Simulation summary

Task: estimate the PBEsol on r2SCAN+rVV10 geometries result for a free-standing (010) film of 6 cation layers cut from non-polar orthorhombic (Pbcn) Hf0.5Zr0.5O2 (indexed on a 4.9 × 5.7 × 5.2 Å cell, Hf and Zr in alternate planes, with 2 H2O taken up on each face per 26 Å² cell) (remark: not checked against measurements; it may have no barrier to the lower form; sensitive to the arrangement of H; only metastable).
Answer: unsigned vacuum potential jump ΔV_vac between opposite faces 0.54 eV

Q: What does LDA on r2SCAN+rVV10 geometries give for a free-standing (111) slab of nonpolar orthorhombic (Pbcn) HfO2 with 5 cation layers (indexing cell 4.9 Å × 5.7 Å × 5.2 Å, HF uptake of 1 per 48 Å² per side) (remark: not checked against measurements; sensitive to the arrangement of H)?
A: The unsigned vacuum potential jump ΔV_vac between opposite faces is 0.00 eV.

Q: What does LDA on r2SCAN+rVV10 geometries give for a free-standing ZrO2 slab (parent phase: monoclinic P21/c, orientation: (011), cation layers: 8) (with 3 adsorbed HF per face in a 38 Å² surface unit cell) (remark: not checked against measurements; sensitive to the arrangement of H)?
A: The unsigned vacuum potential jump ΔV_vac between opposite faces is 0.00 eV.